Relaxed structures from a DFT study of these cases:
- an As dangling bond (backed by two Ga) with added NH2 near the interface of Al2O3 on As-terminated GaAs(001)
- an As dangling bond (backed by two Ga) near the interface of Al2O3 on As-terminated GaAs(001)

They can include metastable forms and reference structures, such as a clean host or a free molecule. Learned potentials proposed many of the starting structures, and made any amorphous part.

A periodic cell (Al56As56Ga48H5NO78), relaxed in r2SCAN:
244
Lattice="11.3358 0 0 0 11.3358 0 -0.0883 -0.3394 31.3893" pbc="T T T"
As 9.627 3.466 0.067
As 3.631 3.542 0.286
As 1.126 6.544 0.29
As 7.525 7.297 0.338
As 0.868 0.405 0.391
H 0.058 5.487 0.516
As 10.318 10.028 0.57
As 4.847 10.157 0.748
As 6.554 0.594 0.935
Ga 8.566 5.276 1.415
Ga 11.157 2.521 1.646
Ga 2.698 5.28 1.713
Ga 5.366 2.682 1.771
Ga 0.025 8.072 1.83
Ga 5.882 8.179 1.891
Ga 2.744 11.021 1.902
Ga 8.563 10.945 2.091
As 7.058 3.974 3.027
As 4.22 6.748 3.073
As 9.824 6.683 3.139
As 1.305 3.858 3.173
As 4.109 1.17 3.302
As 9.921 1.165 3.312
As 1.423 9.493 3.272
As 7.128 9.542 3.463
Ga 5.63 5.333 4.515
Ga 8.393 2.573 4.595
Ga 11.253 5.3 4.575
Ga 2.847 8.078 4.637
Ga 2.693 2.549 4.7
Ga 8.527 8.048 4.732
Ga 5.589 11.04 4.676
Ga 11.316 10.978 4.653
As 7.031 1.12 6.045
As 9.832 3.933 6.046
As 4.2 3.96 6.018
As 1.369 6.691 6.019
As 1.347 1.067 6.098
As 7.002 6.692 6.064
As 4.192 9.57 6.054
As 9.909 9.557 6.075
Ga 5.595 2.525 7.438
Ga 11.239 2.491 7.467
Ga 2.778 5.328 7.477
Ga 8.425 5.31 7.487
Ga -0.012 8.133 7.453
Ga 5.612 8.16 7.463
Ga 2.78 10.985 7.488
Ga 8.451 10.996 7.454
As 4.203 1.097 8.868
As 9.845 1.077 8.902
As 1.34 3.901 8.882
As 7.004 3.898 8.889
As 9.863 6.748 8.86
As 4.182 6.766 8.894
As 1.365 9.552 8.885
As 7.024 9.581 8.88
Ga 2.778 2.497 10.294
Ga 8.412 2.491 10.312
Ga 5.601 5.335 10.284
Ga 11.247 5.326 10.29
Ga 8.442 8.146 10.284
Ga 2.764 8.169 10.329
Ga 5.615 11.026 10.295
Ga 11.275 10.962 10.286
As 1.376 1.039 11.679
As 4.188 3.947 11.708
As 9.78 3.963 11.718
As 1.337 6.72 11.719
As 7.038 6.711 11.714
As 4.176 9.627 11.711
As 9.831 9.564 11.707
As 7.028 1.08 11.752
Ga 11.235 2.478 12.968
Ga 5.61 8.171 13.03
Ga 5.633 2.571 13.123
Ga 11.209 8.105 13.101
Ga 2.759 5.328 13.16
Ga 2.8 11.04 13.198
Ga 8.448 10.975 13.168
Ga 8.367 5.318 13.275
As 1.3 3.8 14.414
As 9.885 1.14 14.463
As 4.225 6.834 14.51
As 1.278 9.539 14.477
As 6.968 9.514 14.522
As 4.25 1.217 14.566
As 6.945 3.878 14.745
As 9.831 6.764 14.655
Ga 11.153 5.071 15.87
Ga 2.765 8.243 15.904
Ga 0.021 11.106 15.861
Ga 5.7 11.076 15.915
Ga 2.702 2.552 16.014
Ga 8.497 2.396 16.087
Ga 5.372 5.325 16.078
Ga 8.378 8.206 16.069
As 1.774 6.192 16.954
As 9.428 10.197 17.145
As 3.684 10.217 17.172
As 1.784 0.626 17.392
As 7.482 0.53 17.496
As 10.115 3.577 17.461
As 3.489 4.45 17.477
As 7.025 6.65 17.533
H 4.688 1.522 17.612
H 5.37 2.943 18.027
H 1.255 6.48 18.343
N 5.094 2.037 18.38
Al 8.732 5.194 18.603
Al 10.011 9.903 19.463
Al 4.277 10.254 19.546
O 9.785 6.114 19.679
Al 6.4 7.391 19.756
O 10.888 8.377 19.882
O 5.069 8.704 20
O 5.388 0.163 20.199
Al 4.546 1.885 20.171
O 2.728 1.992 20.246
O 8.269 4.316 20.159
O 2.231 7.482 20.22
O 8.408 10.135 20.182
O 2.58 10.308 20.162
Al 7.241 0.1 20.424
Al 1.506 0.594 20.433
Al 1.197 9.084 20.373
O 0.069 10.676 20.408
O 5.568 3.387 20.5
O 5.144 6.268 20.483
O 8.237 1.594 20.607
O 0.259 1.969 20.627
O 0.391 4.625 20.617
Al 3.939 7.545 20.705
O 2.877 4.694 20.84
Al 1.578 5.901 20.805
O 7.772 7.737 20.799
Al 7.28 3.101 20.87
Al 1.578 3.256 20.942
Al 9.933 4.754 20.936
Al 9.62 7.426 20.895
Al 4.621 4.721 21.196
Al 9.991 1.667 21.316
Al 7.904 9.209 21.913
O 9.72 3.275 22.102
O 9.65 8.886 22.145
O 1.068 9.046 22.147
O 4.469 1.757 22.205
O 9.772 6.067 22.164
O 7.255 10.886 22.208
O 1.811 0.618 22.279
O 3.77 7.739 22.437
Al 10.959 10.126 22.399
O 10.157 0.397 22.515
O 1.348 6.372 22.518
O 7.049 2.95 22.646
Al 3.51 0.462 22.922
O 1.513 3.446 22.893
O 4.869 4.587 22.905
Al 2.082 7.925 23.018
O 4.172 10.265 22.956
O 6.696 8.49 23.177
Al 4.954 8.823 23.269
Al 5.432 2.65 23.391
Al 8.601 3.072 23.463
Al 1.408 1.794 23.569
Al 1.346 5.056 23.705
Al 7.54 0.235 23.813
Al 9.568 5.95 23.89
O 11.235 10.324 24.193
O 8.678 1.555 24.274
O 6.024 0.941 24.37
O 8.538 4.531 24.4
Al 10.087 0.408 24.543
O 2.833 1.153 24.459
O 8.786 7.398 24.468
O 0.023 1.785 24.608
Al 4.624 5.067 24.627
O 11.13 5.374 24.64
O 2.775 5.608 24.613
O 8.693 10.414 24.599
O 2.075 8.481 24.677
Al 6.746 7.665 24.838
O 4.963 3.318 24.947
O 4.937 8.236 24.939
O 6.313 5.938 25.066
Al 9.14 8.884 25.367
Al 0.803 9.519 25.408
Al 3.504 9.006 25.81
Al 7.537 4.902 25.863
Al 5.632 0.37 25.996
O 4.28 10.589 25.967
Al 2.894 0.552 26.146
O 7.588 8.51 26.283
O 10.755 8.75 26.306
Al 0.024 1.99 26.384
Al 2.743 6.031 26.396
O 1.936 10.363 26.386
O 10.344 0.521 26.509
O 4.164 5.036 26.513
Al 10.846 5.113 26.455
O 9.035 5.632 26.643
Al 4.754 3.377 26.719
O 4.485 1.515 26.845
O 1.748 1.872 26.815
O 7.012 0.062 26.929
O 10.653 3.469 26.957
O 6.58 3.83 26.968
O 1.138 5.625 26.98
O 3.179 7.686 26.976
Al 7.73 8.39 28.01
Al 11.138 8.686 28.119
Al 10.358 0.329 28.277
O 3.769 3.144 28.433
Al 8.867 5.648 28.422
O 7.447 6.726 28.519
Al 6.963 0.136 28.645
Al 1.767 2.367 28.563
O 9.428 8.6 28.631
Al 4.462 1.388 28.745
O 11.235 1.78 28.739
Al 6.832 3.566 28.74
O 1.057 7.622 28.701
O 0.214 10.345 28.673
O 10.57 5.496 28.752
Al 2.976 7.711 28.77
O 8.502 4.009 28.889
Al 1.06 5.74 28.917
O 5.163 -0.246 28.998
O 6.253 1.925 28.998
O 8.828 0.024 29.113
O 2.683 0.891 29.089
Al 10.58 3.539 29.1
O 2.926 5.901 29.083
O 1.102 3.896 29.159
O 7.135 9.537 29.236
O 4.862 7.791 29.299
O 5.676 4.851 29.403
O 2.958 9.431 29.386
Al 3.916 4.487 29.635
Al 1.767 10.751 29.565
Al 4.771 9.547 29.746
Al 6.117 6.56 29.753
Al 8.827 9.743 29.955
H 6.842 0.423 30.869

A periodic cell (Al56As56Ga48H5NO78), relaxed in r2SCAN:
244
Lattice="11.3358 0 0 0 11.3358 0 -0.0883 -0.3394 31.3893" pbc="T T T"
As 9.619 3.477 0.055
As 3.63 3.531 0.269
As 1.12 6.538 0.269
As 7.535 7.313 0.301
As 0.868 0.403 0.378
H 0.055 5.482 0.516
As 10.317 10.025 0.55
As 4.852 10.155 0.735
As 6.562 0.591 0.915
Ga 8.579 5.291 1.399
Ga 11.166 2.524 1.618
Ga 5.382 2.683 1.749
Ga 2.706 5.28 1.691
Ga 0.038 8.077 1.811
Ga 5.9 8.185 1.873
Ga 2.757 11.025 1.884
Ga 8.578 10.947 2.077
As 7.079 3.977 3.004
As 4.244 6.744 3.047
As 9.846 6.686 3.124
As 1.323 3.856 3.153
As 4.132 1.171 3.283
As 9.946 1.167 3.292
As 1.447 9.49 3.251
As 7.151 9.542 3.449
Ga 5.66 5.335 4.495
Ga 8.425 2.579 4.574
Ga 11.283 5.302 4.558
Ga 2.881 8.079 4.614
Ga 0.013 10.98 4.631
Ga 2.724 2.553 4.68
Ga 8.558 8.052 4.716
Ga 5.618 11.045 4.66
As 7.073 1.121 6.025
As 9.871 3.93 6.029
As 4.242 3.957 5.998
As 1.412 6.687 6
As 7.042 6.687 6.045
As 4.231 9.565 6.035
As 1.389 1.062 6.077
As 9.952 9.553 6.055
Ga 5.646 2.53 7.422
Ga 11.288 2.488 7.446
Ga 0.039 8.132 7.435
Ga 5.663 8.161 7.444
Ga 8.501 10.995 7.431
Ga 2.831 5.326 7.457
Ga 8.472 5.31 7.471
Ga 2.827 10.983 7.471
As 4.266 1.089 8.845
As 9.922 6.74 8.841
As 9.903 1.067 8.879
As 1.403 3.89 8.858
As 7.061 3.899 8.88
As 4.243 6.76 8.873
As 1.42 9.546 8.871
As 7.088 9.574 8.858
Ga 2.849 2.489 10.273
Ga 8.48 2.484 10.288
Ga -0.019 5.316 10.264
Ga 5.67 5.348 10.279
Ga 8.514 8.143 10.269
Ga 2.832 8.162 10.309
Ga -0.003 10.957 10.273
Ga 5.688 11.022 10.271
As 1.455 1.024 11.656
As 7.107 1.068 11.732
As 4.263 3.941 11.686
As 9.864 3.942 11.69
As 1.408 6.708 11.694
As 7.117 6.723 11.714
As 4.262 9.613 11.68
As 9.899 9.555 11.703
Ga -0.014 2.462 12.949
Ga 5.713 8.212 13.043
Ga 5.721 2.569 13.093
Ga 2.836 5.321 13.136
Ga 11.291 8.09 13.088
Ga 8.472 5.308 13.238
Ga 2.886 11.011 13.163
Ga 8.511 10.961 13.17
As 10.033 1.066 14.441
As 1.387 3.785 14.399
As 4.33 1.202 14.513
As 4.328 6.816 14.473
As 1.407 9.488 14.457
As 9.924 6.739 14.637
As 7.043 9.551 14.582
As 7.074 3.853 14.703
Ga 11.259 5.06 15.865
Ga 2.894 8.204 15.903
Ga 0.135 10.995 15.874
Ga 5.774 -0.156 15.961
Ga 8.699 2.376 16.003
Ga 2.808 2.511 15.96
Ga 5.509 5.319 16.012
Ga 8.508 8.202 16.07
As 1.94 6.101 16.973
As 9.565 10.127 17.114
As 3.758 10.234 17.149
As 1.875 0.628 17.366
As 3.686 4.379 17.408
As 10.176 3.625 17.469
As 7.056 6.695 17.508
As 7.508 0.757 17.562
H 7.107 3.29 17.834
H 5.687 2.699 18.251
N 6.68 2.599 18.448
H 1.454 6.333 18.387
Al 8.744 5.243 18.585
Al 10.036 9.853 19.417
Al 4.254 10.305 19.515
O 9.762 6.137 19.691
Al 6.378 7.401 19.739
O 10.896 8.35 19.948
O 5.062 8.762 20.026
O 5.324 0.357 20.07
O 8.215 4.348 20.117
O 8.426 10.085 20.138
O 2.209 7.514 20.228
O 2.578 10.338 20.175
Al 7.313 0.097 20.32
O 2.679 1.995 20.268
Al 1.457 0.588 20.445
Al 7.132 3.006 20.358
Al 1.187 9.1 20.393
O 0.064 10.668 20.381
O 8.292 1.573 20.528
O 5.301 3.31 20.475
O 5.093 6.287 20.451
Al 4.383 1.816 20.626
O 0.236 1.971 20.61
O 0.323 4.645 20.618
Al 3.915 7.588 20.703
O 2.793 4.721 20.819
Al 1.501 5.938 20.792
O 7.733 7.726 20.807
Al 1.498 3.288 20.942
Al 9.854 4.755 20.936
Al 9.592 7.428 20.923
Al 4.533 4.747 21.171
Al 9.962 1.679 21.29
Al 7.863 9.206 21.889
O 9.706 3.283 22.067
O 7.191 10.888 22.107
O 9.714 6.064 22.172
O 9.604 8.888 22.169
O 1.055 9.076 22.169
O 1.746 0.61 22.302
O 4.326 1.706 22.381
O 6.939 2.862 22.416
O 3.737 7.723 22.441
Al 10.919 10.122 22.408
O 10.14 0.4 22.488
O 1.283 6.39 22.515
O 1.458 3.449 22.889
O 4.806 4.576 22.879
O 4.13 10.242 22.937
Al 2.047 7.923 23.028
Al 3.377 0.382 23.059
O 6.659 8.509 23.175
Al 8.447 3.072 23.287
Al 4.919 8.806 23.273
Al 5.436 2.666 23.372
Al 1.316 1.804 23.574
Al 7.472 0.24 23.727
Al 1.273 5.065 23.698
Al 9.485 5.916 23.891
O 8.593 1.574 24.161
O 11.173 10.337 24.205
O 5.974 0.917 24.35
O 8.412 4.495 24.311
Al 10.003 0.435 24.504
O 2.694 1.122 24.521
O 8.722 7.387 24.463
O 8.623 10.428 24.545
O -0.066 1.805 24.608
Al 4.574 5.063 24.606
O 11.056 5.353 24.641
O 2.719 5.617 24.591
O 2.034 8.501 24.681
Al 6.719 7.658 24.831
O 4.979 3.323 24.93
O 4.901 8.236 24.943
O 6.25 5.936 25.047
Al 9.091 8.9 25.328
Al 0.749 9.531 25.417
Al 7.463 4.856 25.81
Al 3.463 8.992 25.814
Al 5.585 0.358 25.981
O 4.215 10.589 25.953
Al 2.822 0.541 26.205
O 7.549 8.529 26.263
O 10.696 8.749 26.295
Al -0.051 1.983 26.382
Al 2.698 6.02 26.382
O 1.875 10.347 26.431
O 10.261 0.524 26.507
O 4.108 5.012 26.48
Al 10.79 5.105 26.466
O 8.956 5.584 26.585
Al 4.717 3.366 26.707
O 4.433 1.509 26.831
O 1.67 1.87 26.829
O 6.956 0.053 26.928
O 10.593 3.459 26.979
O 6.532 3.818 26.964
O 1.099 5.607 26.958
O 3.144 7.668 26.969
Al 7.687 8.398 27.987
Al 11.086 8.679 28.11
Al 10.297 0.315 28.276
O 3.742 3.144 28.422
Al 8.802 5.641 28.366
O 7.397 6.729 28.48
Al 6.914 0.132 28.643
Al 1.686 2.353 28.573
O 9.377 8.598 28.625
Al 4.42 1.394 28.742
Al 6.79 3.561 28.734
O 10.516 5.516 28.665
O 1.015 7.616 28.681
O 0.162 10.337 28.67
O 11.172 1.764 28.752
Al 2.937 7.7 28.763
O 8.461 4.009 28.879
Al 1.015 5.734 28.891
O 5.113 -0.243 28.995
O 6.214 1.921 28.994
O 8.771 0.004 29.118
O 2.635 0.884 29.062
Al 10.511 3.533 29.065
O 1.035 3.895 29.147
O 2.884 5.887 29.062
O 7.073 9.523 29.227
O 4.819 7.778 29.295
O 5.645 4.855 29.395
O 2.924 9.421 29.377
Al 1.728 10.736 29.545
Al 3.886 4.485 29.62
Al 6.09 6.563 29.737
Al 4.745 9.538 29.734
Al 8.769 9.718 29.964
H 6.851 0.415 30.849

A periodic cell (Al56As56Ga48H5NO78), relaxed in r2SCAN:
244
Lattice="11.3358 0 0 0 11.3358 0 -0.0883 -0.3394 31.3893" pbc="T T T"
As 9.628 3.477 0.062
As 3.64 3.53 0.277
As 1.128 6.537 0.277
As 7.544 7.311 0.31
As 0.877 0.401 0.386
H 0.064 5.48 0.525
As 10.327 10.024 0.558
As 4.861 10.154 0.743
As 6.572 0.59 0.924
Ga 8.588 5.29 1.407
Ga 11.175 2.523 1.625
Ga 2.715 5.278 1.698
Ga 5.391 2.682 1.758
Ga 0.047 8.075 1.819
Ga 5.909 8.184 1.881
Ga 2.766 11.024 1.892
Ga 8.588 10.945 2.086
As 7.088 3.975 3.012
As 4.253 6.743 3.055
As 9.855 6.684 3.132
As 1.332 3.854 3.161
As 4.141 1.169 3.292
As 9.955 1.165 3.299
As 1.456 9.488 3.259
As 7.16 9.54 3.457
Ga 5.669 5.333 4.503
Ga 8.435 2.577 4.582
Ga 11.292 5.3 4.566
Ga 2.89 8.077 4.623
Ga 0.023 10.978 4.639
Ga 2.733 2.551 4.688
Ga 8.568 8.05 4.724
Ga 5.628 11.043 4.669
As 7.082 1.119 6.033
As 9.881 3.928 6.037
As 4.251 3.955 6.006
As 1.422 6.685 6.008
As 4.241 9.563 6.043
As 1.399 1.06 6.085
As 7.051 6.685 6.053
As 9.962 9.551 6.063
Ga 5.656 2.529 7.43
Ga 0.049 8.131 7.443
Ga 8.511 10.994 7.439
Ga 11.298 2.486 7.454
Ga 2.84 5.325 7.466
Ga 8.482 5.308 7.479
Ga 5.673 8.159 7.452
Ga 2.837 10.982 7.479
As 9.933 6.739 8.849
As 4.276 1.088 8.853
As 9.914 1.065 8.887
As 1.413 3.888 8.867
As 7.071 3.897 8.888
As 4.253 6.758 8.882
As 1.43 9.544 8.88
As 7.098 9.572 8.866
Ga 2.859 2.487 10.281
Ga 8.49 2.482 10.297
Ga -0.009 5.314 10.272
Ga 5.681 5.347 10.287
Ga 8.524 8.142 10.276
Ga 2.843 8.16 10.317
Ga 0.007 10.955 10.282
Ga 5.698 11.021 10.279
As 1.465 1.022 11.664
As 7.117 1.067 11.74
As 4.273 3.939 11.695
As 9.875 3.94 11.698
As 1.418 6.706 11.703
As 7.128 6.721 11.722
As 4.273 9.612 11.688
As 9.909 9.553 11.711
Ga -0.003 2.461 12.957
Ga 5.732 2.568 13.102
Ga 2.846 5.32 13.144
Ga -0.035 8.089 13.097
Ga 5.725 8.211 13.05
Ga 8.482 5.307 13.246
Ga 2.897 11.01 13.171
Ga 8.522 10.96 13.178
As 10.043 1.065 14.449
As 1.398 3.784 14.408
As 4.341 1.201 14.521
As 4.339 6.816 14.48
As 1.418 9.487 14.465
As 9.935 6.737 14.646
As 7.054 9.55 14.59
As 7.085 3.852 14.712
Ga 11.27 5.059 15.874
Ga 2.905 8.203 15.911
Ga 0.146 10.994 15.881
Ga 5.785 -0.158 15.97
Ga 8.71 2.375 16.012
Ga 2.82 2.511 15.968
Ga 5.52 5.318 16.019
Ga 8.518 8.201 16.079
As 1.952 6.101 16.98
As 9.577 10.125 17.122
As 3.769 10.233 17.157
As 1.887 0.627 17.374
As 3.698 4.379 17.415
As 10.187 3.624 17.478
As 7.066 6.694 17.516
As 7.519 0.755 17.57
H 7.116 3.291 17.843
H 5.697 2.699 18.259
H 1.468 6.336 18.394
N 6.689 2.599 18.457
Al 8.754 5.242 18.593
Al 10.047 9.853 19.425
Al 4.265 10.305 19.523
O 9.772 6.137 19.7
Al 6.388 7.401 19.748
O 10.907 8.35 19.957
O 5.073 8.762 20.034
O 5.334 0.357 20.079
O 8.225 4.348 20.126
O 8.437 10.085 20.146
O 2.219 7.514 20.236
O 2.589 10.338 20.183
Al 7.324 0.097 20.327
O 2.69 1.996 20.276
Al 7.143 3.006 20.366
Al 1.197 9.101 20.401
O 0.075 10.668 20.388
Al 1.468 0.588 20.453
O 8.303 1.573 20.536
O 5.311 3.31 20.484
O 5.103 6.287 20.458
Al 4.393 1.816 20.635
O 0.247 1.972 20.618
O 0.333 4.646 20.626
Al 3.926 7.588 20.711
O 2.803 4.721 20.827
Al 1.511 5.938 20.801
O 7.743 7.726 20.815
Al 9.864 4.755 20.945
Al 9.602 7.428 20.932
Al 1.508 3.288 20.95
Al 4.543 4.747 21.179
Al 9.972 1.679 21.298
Al 7.873 9.206 21.897
O 9.716 3.284 22.076
O 7.201 10.889 22.114
O 9.724 6.064 22.181
O 9.615 8.888 22.177
O 1.065 9.076 22.177
O 1.756 0.611 22.31
O 4.336 1.706 22.389
O 6.95 2.861 22.424
O 3.747 7.723 22.45
Al 10.929 10.122 22.417
O 10.151 0.4 22.496
O 1.292 6.39 22.523
O 1.468 3.45 22.898
O 4.816 4.576 22.886
O 4.14 10.242 22.945
Al 2.057 7.923 23.037
Al 3.387 0.382 23.068
O 6.669 8.509 23.182
Al 8.457 3.072 23.295
Al 4.929 8.807 23.281
Al 5.447 2.665 23.38
Al 1.327 1.805 23.582
Al 7.483 0.24 23.734
Al 1.282 5.066 23.708
Al 9.496 5.916 23.901
O 8.604 1.574 24.169
O 11.182 10.337 24.214
O 8.422 4.496 24.318
O 5.984 0.918 24.358
Al 10.014 0.435 24.512
O 2.705 1.123 24.529
O 8.732 7.388 24.47
O -0.056 1.805 24.616
Al 4.585 5.064 24.613
O 2.73 5.618 24.599
O 8.633 10.429 24.553
O 11.066 5.355 24.652
O 2.045 8.502 24.689
Al 6.73 7.658 24.838
O 4.99 3.323 24.938
O 4.912 8.237 24.951
O 6.26 5.937 25.054
Al 9.101 8.901 25.336
Al 0.76 9.531 25.426
Al 7.472 4.856 25.817
Al 3.474 8.992 25.823
Al 5.595 0.358 25.989
O 4.225 10.589 25.961
Al 2.832 0.542 26.213
O 7.559 8.53 26.271
O 10.707 8.749 26.303
Al -0.041 1.983 26.389
Al 2.709 6.021 26.388
O 1.885 10.348 26.439
O 10.272 0.524 26.514
O 4.119 5.013 26.488
Al 10.8 5.108 26.478
O 8.964 5.584 26.591
Al 4.727 3.367 26.715
O 4.444 1.51 26.839
O 1.68 1.871 26.837
O 6.966 0.054 26.937
O 10.602 3.459 26.987
O 6.542 3.818 26.973
O 1.112 5.606 26.966
O 3.155 7.669 26.977
Al 7.697 8.4 27.995
Al 11.096 8.68 28.119
Al 10.308 0.315 28.284
O 3.752 3.146 28.43
Al 8.811 5.642 28.372
O 7.407 6.731 28.488
Al 1.696 2.354 28.581
O 9.387 8.6 28.633
Al 6.924 0.133 28.651
Al 6.801 3.562 28.742
O 10.527 5.518 28.664
O 1.026 7.617 28.689
O 0.172 10.337 28.678
Al 4.43 1.395 28.751
O 11.182 1.765 28.76
Al 2.948 7.701 28.771
O 8.472 4.011 28.887
Al 1.026 5.735 28.898
O 5.123 -0.242 29.004
O 6.224 1.922 29.003
O 8.781 0.005 29.126
O 2.645 0.885 29.07
Al 10.521 3.533 29.07
O 2.894 5.888 29.071
O 1.044 3.896 29.155
O 7.083 9.525 29.235
O 4.83 7.779 29.303
O 5.656 4.856 29.403
O 2.935 9.422 29.385
Al 3.896 4.485 29.628
Al 1.738 10.737 29.553
Al 6.1 6.564 29.745
Al 4.755 9.539 29.742
Al 8.779 9.72 29.972
H 6.86 0.415 30.858

A periodic cell (Al56As56Ga48H5NO78), relaxed in r2SCAN:
244
Lattice="11.3358 0 0 0 11.3358 0 -0.0883 -0.3394 31.3893" pbc="T T T"
As 9.58 3.415 0.194
As 3.635 3.537 0.278
As 1.155 6.552 0.321
As 0.864 0.39 0.405
As 7.507 7.268 0.352
H 0.085 5.493 0.526
As 10.309 10.014 0.559
As 4.843 10.13 0.74
As 6.548 0.571 0.942
Ga 8.533 5.272 1.478
Ga 11.17 2.475 1.717
Ga 2.705 5.255 1.734
Ga 5.359 2.662 1.774
Ga 0.023 8.051 1.853
Ga 5.871 8.147 1.901
Ga 2.746 10.989 1.908
Ga 8.559 10.913 2.098
As 7.049 3.929 3.063
As 4.224 6.709 3.104
As 1.321 3.826 3.204
As 9.825 6.659 3.168
As 4.114 1.134 3.31
As 1.425 9.464 3.29
As 9.918 1.11 3.352
As 7.125 9.505 3.473
Ga 5.629 5.285 4.549
Ga 8.392 2.525 4.627
Ga 11.253 5.261 4.601
Ga 2.703 2.497 4.724
Ga 2.841 8.035 4.659
Ga 11.32 10.927 4.687
Ga 5.589 10.997 4.691
Ga 8.52 8.012 4.754
As 4.213 3.894 6.049
As 1.361 1.011 6.123
As 7.036 1.061 6.073
As 9.84 3.881 6.071
As 1.372 6.642 6.051
As 7.012 6.638 6.088
As 4.198 9.518 6.074
As 9.914 9.499 6.104
Ga 11.252 2.433 7.487
Ga 5.605 2.455 7.479
Ga 2.788 5.261 7.494
Ga 8.434 5.253 7.516
Ga -0.014 8.076 7.494
Ga 5.615 8.097 7.483
Ga 2.788 10.922 7.517
Ga 8.457 10.933 7.481
As 4.22 1.012 8.91
As 9.867 1.008 8.918
As 1.364 3.828 8.903
As 7.022 3.832 8.92
As 4.194 6.689 8.91
As 9.869 6.679 8.903
As 1.377 9.49 8.922
As 7.036 9.503 8.902
Ga 2.796 2.417 10.327
Ga 8.444 2.419 10.328
Ga 5.609 5.26 10.313
Ga 11.279 5.253 10.309
Ga 2.77 8.074 10.347
Ga 8.434 8.069 10.33
Ga 5.625 10.915 10.334
Ga 11.29 10.907 10.326
As 1.403 0.971 11.733
As 7.055 0.993 11.746
As 4.196 3.873 11.741
As 9.834 3.879 11.73
As 4.197 9.477 11.75
As 9.854 9.48 11.729
As 1.359 6.634 11.757
As 7.027 6.624 11.767
Ga -0.036 2.449 13.038
Ga 5.663 2.476 13.109
Ga 11.223 8.019 13.139
Ga 2.777 5.246 13.219
Ga 5.556 7.999 13.154
Ga 2.81 10.886 13.2
Ga 8.464 10.891 13.166
Ga 8.431 5.239 13.259
As 9.935 1.047 14.448
As 4.29 1.061 14.5
As 1.319 3.795 14.541
As 1.326 9.392 14.531
As 6.978 9.416 14.513
As 7.046 3.76 14.685
As 4.18 6.647 14.71
As 9.865 6.656 14.682
Ga 0.051 11.003 15.835
Ga 2.747 2.364 15.901
Ga 5.706 10.954 15.903
Ga 8.579 2.324 16.043
Ga 8.376 8.099 16.034
Ga 5.505 5.07 16.11
Ga 11.238 5.102 16.07
Ga 2.628 8.005 16.11
As 9.438 10.096 17.127
As 3.69 10.112 17.168
As 7.569 0.431 17.402
As 1.807 0.534 17.361
As 10.079 3.523 17.509
As 3.854 3.86 17.513
As 7.007 6.609 17.519
As 1.3 6.479 17.585
H 4.558 1.487 17.7
H 0.212 7.523 17.738
H 5.799 2.412 18.132
N 4.801 2.283 18.289
Al 8.725 5.206 18.591
Al 10.031 9.938 19.457
Al 4.304 10.319 19.516
O 9.781 6.155 19.637
Al 6.414 7.437 19.723
O 10.898 8.425 19.915
O 5.133 8.796 20.02
O 5.419 0.314 20.077
O 2.718 2.058 20.217
O 8.248 4.383 20.169
O 2.304 7.647 20.192
O 8.44 10.201 20.177
O 2.627 10.416 20.164
Al 4.507 1.949 20.263
O 0.102 10.728 20.34
Al 7.267 0.153 20.409
Al 1.515 0.648 20.416
Al 1.238 9.167 20.351
O 5.571 3.424 20.471
Al 1.567 5.983 20.47
O 5.148 6.333 20.453
O 8.227 1.656 20.594
O 0.264 2.009 20.624
O 0.372 4.658 20.57
O 2.873 4.752 20.709
Al 3.98 7.639 20.708
O 7.78 7.795 20.761
Al 7.286 3.164 20.896
Al 1.564 3.334 20.898
Al 9.935 4.796 20.905
Al 9.621 7.463 20.864
Al 4.598 4.788 21.148
Al 9.994 1.708 21.302
Al 7.899 9.244 21.902
O 9.712 3.315 22.088
O 9.74 6.11 22.118
O 9.637 8.907 22.142
O 1.087 9.121 22.124
O 1.838 0.656 22.249
O 4.472 1.792 22.183
O 7.229 10.925 22.178
O 1.376 6.413 22.322
O 3.798 7.78 22.438
Al 10.947 10.132 22.382
O 10.141 0.399 22.463
O 7.044 3.015 22.658
O 1.536 3.495 22.829
Al 3.517 0.484 22.911
O 4.833 4.62 22.862
Al 2.079 7.934 22.942
O 4.232 10.317 22.908
O 6.703 8.524 23.171
Al 4.965 8.861 23.269
Al 5.428 2.692 23.387
Al 1.437 1.847 23.508
Al 8.61 3.122 23.466
Al 1.352 5.144 23.547
Al 7.523 0.273 23.788
Al 9.553 6.017 23.834
O 8.679 1.582 24.232
O 11.195 10.316 24.171
O 6.013 0.997 24.347
O 2.847 1.203 24.431
O 8.555 4.589 24.395
Al 10.076 0.418 24.493
O 0.039 1.75 24.505
O 11.15 5.489 24.517
O 2.74 5.672 24.545
O 8.772 7.439 24.463
Al 4.6 5.115 24.593
O 2.067 8.493 24.617
O 8.664 10.446 24.576
Al 6.746 7.703 24.837
O 4.955 3.371 24.928
O 4.939 8.279 24.939
O 6.312 5.973 25.054
Al 9.133 8.926 25.359
Al 0.795 9.519 25.364
Al 3.48 9.042 25.782
Al 7.553 4.956 25.866
O 4.272 10.628 25.928
Al 5.617 0.416 25.975
Al 2.885 0.578 26.115
Al 0.028 2.014 26.259
Al 10.854 5.125 26.289
Al 2.684 6.075 26.336
O 7.59 8.538 26.288
O 10.751 8.784 26.292
O 1.939 10.37 26.329
O 10.349 0.56 26.469
O 4.107 5.078 26.463
Al 4.734 3.431 26.704
O 10.658 3.494 26.663
O 9.077 5.667 26.662
O 4.466 1.555 26.82
O 1.718 1.868 26.794
O 6.995 0.106 26.908
O 3.135 7.718 26.944
O 6.57 3.888 26.96
O 1.079 5.671 26.963
Al 7.743 8.398 28.015
Al 11.135 8.746 28.101
Al 10.342 0.417 28.242
O 3.758 3.185 28.403
Al 8.897 5.626 28.44
Al 1.703 2.392 28.533
O 7.475 6.732 28.53
Al 6.943 0.171 28.624
O 9.434 8.649 28.623
O 0.204 10.418 28.647
Al 4.437 1.425 28.725
Al 6.814 3.594 28.733
O 1.028 7.654 28.695
Al 2.956 7.734 28.744
O 11.171 1.888 28.751
O 8.484 4.006 28.932
O 10.554 5.46 28.941
Al 1.031 5.764 28.898
O 5.142 -0.218 28.984
O 6.229 1.953 28.983
O 8.817 0.079 29.083
O 2.65 0.933 29.073
O 2.898 5.931 29.067
O 1.117 3.922 29.207
O 7.14 9.568 29.224
O 4.859 7.813 29.269
Al 10.593 3.586 29.406
O 5.647 4.878 29.386
O 2.943 9.457 29.363
Al 3.885 4.512 29.621
Al 1.757 10.783 29.557
Al 6.114 6.575 29.74
Al 4.759 9.567 29.726
Al 8.836 9.806 29.925
H 6.843 0.396 30.875
